Computed values

At the r²SCAN+rVV10 with HSE06 band edges level, the molybdenum (110)/IGZO (112̄0) contact (remark: this method failed a lab check: a barrier's change between two metals on one substrate) shows an electron injection barrier of -0.123 eV and a hole injection barrier of 3.11 eV.

According to DFT (r2SCAN), a (101̄1) slab of GaNbF₆ (R3̄, no. 148) (remark: perhaps lowered by a distortion) has a surface energy γ of 0.06 J/m2.

At the DFT (r2SCAN) level, Ti3Co on amorphous HfO2 (remark: a learned potential made the glass) shows a work function of the separated electrode of 3.59 eV and an unrelaxed work of separation of 3.72 J/m2.

According to r²SCAN+rVV10 with HSE06 band edges, barium hexafluorosilicate (112̄0) on calcium orthogermanate (101) has a VBO (BaSiF₆ relative to Ca₂GeO₄) of -3.45 eV and a CBO (BaSiF₆ relative to Ca₂GeO₄) of 1.42 eV.

According to DFT (r2SCAN), beta-Ga2O3 (C2/m) has a net magnetization of 0.00 μB/atom.

At the r²SCAN+rVV10 level, a film of indium (101) on zirconium trialuminide (001), fit 2 shows a W_sep of 1.94 J/m2, a minimum distance across the interface d_min of 2.88 angstrom and a Φ(In) − Φ(ZrAl₃) of -0.242 eV.

According to r²SCAN+rVV10, P63/mmc CuScO2(11-22) on P4mm BaTiO3(110), fit 2 has a W_sep of 1.74 J/m2, a minimum distance across the interface d_min of 1.88 angstrom and an interfacial dipole of 1.12 eV.

At the r²SCAN+rVV10 level, a film of PaIr₃ (110) on lanthanum ferrite (100) shows a minimum distance across the interface d_min of 2.09 angstrom and an interfacial dipole of -0.173 eV.

At the DFT (r2SCAN) level, Ir dissolved in Cu at 850 K shows a grain boundary segregation free energy of -0.123 eV, a minimum segregation energy of -0.261 eV and a solute misfit volume of 3.79 Å³.

According to r²SCAN+rVV10, a film of hexagonal carbon (0001) on rubidium auride (110) has a minimum distance across the interface d_min of 3.40 angstrom and an interfacial dipole of 0.576 eV.

According to DFT (r2SCAN), a (100) slab of BiCuOTe (P4/nmm, no. 129) has a surface energy γ of 0.36 J/m2.

At the r²SCAN+rVV10 level, a film of Co₂Al₉ (101) on copper (111), fit 2 shows a W_sep of 2.87 J/m2, a minimum distance across the interface d_min of 2.29 angstrom and a Φ(Co₂Al₉) − Φ(Cu) of -0.712 eV.

According to r²SCAN with HSE06 band edges, Yb on SiGe(001) (remark: this method failed a lab check: a barrier's change between two nitrides or other such compounds on Si or Ge) has an electron injection barrier of 0.265 eV and a hole injection barrier of 0.769 eV.

At the r²SCAN+rVV10 level, Fm-3m RbCl(100) on F-43m CdTe(100) shows a W_sep of 0.323 J/m2, a minimum distance across the interface d_min of 2.74 angstrom and an interfacial dipole of -1.06 eV.

At the r²SCAN+rVV10 with HSE06 band edges level, holmium nitride (100) on tin dioxide (100) (remark: 4f levels left out) shows a VBO (HoN relative to SnO₂) of 3.35 eV and a CBO (HoN relative to SnO₂) of 1.33 eV.

According to r²SCAN+rVV10, I41/amd Sn(110) on P6/mmm LaGa2(10-11), fit 2 has a W_sep of 1.62 J/m2, a minimum distance across the interface d_min of 2.75 angstrom and a Φ(Sn) − Φ(LaGa₂) of 0.759 eV.